Calculated properties

## bare Cu(111), HfI4 adsorbed on a full inhibitor layer of pyridine (bound by pyridine → C5H4N* + ½ H2; 4.7 per nm²), less one molecule per cell,, 1.48 nm² cell
optB88-vdW//r2SCAN+rVV10 results
remark: not checked against measurements; the inhibitors move aside, over an unknown barrier
non-dissociative adsorption energy (negative if bound): -1.22 eV

## amorphous SiO₂ with 4.1 OH/nm², HfCl4 adsorbed on a full inhibitor layer of butanoic acid (bound by nPrCOOH + OH* → C4H7O2* + H2O; 3.4 per nm²), simulation cell cross-section 1.45 nm²
optB88-vdW//r2SCAN+rVV10 results
remark: not checked against measurements; one patch of a glass that a learned potential made; the slab has a lower form
non-dissociative adsorption energy (negative if bound): -1.67 eV

## Ru(0001) + (2×2)-O_hcp at θ = 1/4, butanethiol adsorbed, simulation cell cross-section 1.01 nm²
optB88-vdW//r2SCAN+rVV10 results
remark: not checked against measurements
non-dissociative adsorption energy (negative if bound): -1.74 eV

## Co(0001) (clean surface), (cyclopentadienyl)tris(dimethylamido)hafnium adsorbed, simulation cell cross-section 0.84 nm²
RPBE//r2SCAN+rVV10 results
remark: not checked against measurements; crowded by its periodic images
non-dissociative adsorption energy (negative if bound): 1.88 eV

## Mo(110) (clean surface), (dimethylamino)trimethylsilane adsorbed, simulation cell cross-section 1.12 nm²
rev-vdW-DF2//r2SCAN+rVV10 results
remark: this method missed its lab check on desorption
non-dissociative adsorption energy (negative if bound): -1.10 eV

## Pt(111) (clean surface), HfCl4 adsorbed on a full inhibitor layer of acetylacetone (enol) (bound by Hacac → C5H7O2* + ½ H2; 2.4 per nm²), simulation cell cross-section 1.67 nm²
rev-vdW-DF2//r2SCAN+rVV10 results
remark: not checked against measurements
non-dissociative adsorption energy (negative if bound): -0.82 eV

## Ge(100)-(2×1), with one H on each dimer atom, SiH2Cl2 adsorbed, 1.28 nm² cell
r2SCAN+rVV10 results
remark: not checked against measurements
non-dissociative adsorption energy (negative if bound): -0.30 eV

## (0001)-oriented 4H-SiC whose topmost Si atoms each carry one OH, tetrakis(dimethylamido)hafnium adsorbed, simulation cell cross-section 0.98 nm²
ωB97M-V//r2SCAN+rVV10 results
remark: not checked against measurements; on the hexagonally stacked one of this polytype's two terraces
non-dissociative adsorption energy (negative if bound): -0.92 eV

## amorphous Al2O3 with 7.2 OH per nm², MoO2Cl2 adsorbed on a full inhibitor layer of benzenethiol (bound by PhSH + OH* → C6H5S* + H2O; 2.7 per nm²), less one molecule per cell,, 1.11 nm² cell
r2SCAN+rVV10 results
remark: not checked against measurements; one patch of a glass that a learned potential made; the slab has a lower form
non-dissociative adsorption energy (negative if bound): -1.34 eV

## a-Si₃N₄ with 4.3 NH₂/nm² and 4.3 NH/nm², tricarbonyl(cycloheptatriene)molybdenum adsorbed on a full inhibitor layer of acetylacetone (enol) (bound by Hacac + NH2* → C5H7O2* + NH3; 3.4 per nm²), less one molecule per cell,, simulation cell cross-section 1.16 nm²
r2SCAN+rVV10 results
remark: not checked against measurements; one patch of a glass that a learned potential made; the slab has a lower form
non-dissociative adsorption energy (negative if bound): -0.80 eV

## W(110) (clean surface), MoCl5 adsorbed on a full inhibitor layer of 1,2,4-triazole (bound by triazole → C2H3N3*; 2.7 per nm²), simulation cell cross-section 1.48 nm²
optB88-vdW//r2SCAN+rVV10 results
remark: not checked against measurements; the inhibitors move aside, over an unknown barrier
non-dissociative adsorption energy (negative if bound): -2.26 eV

## bare Si(100), with buckled dimers (p(2×2)), SiH4 adsorbed, 1.18 nm² cell
HSE06-D3(BJ)//r2SCAN+rVV10 results
remark: not checked against measurements
non-dissociative adsorption energy (negative if bound): -0.57 eV